First-principles data

La3Bi2Te (Immm), (010) surface, 9.8 Å film / HSE / work function φ 3.06 eV